Computed values

adsorbed CH<sub>3</sub>CHOH on Me-amd-precovered (2.5 nm⁻²) Rh(111), 1.57 nm² cell, Me-amd: N,N'-dimethylacetamidinate
functional: RPBE//rev-vdW-DF2
remark: the same calculation in rev-vdW-DF2 missed its lab check on clean surfaces
formation energy relative to CH<sub>4</sub>(g), H<sub>2</sub>O(g) and H<sub>2</sub>(g): 3.03 eV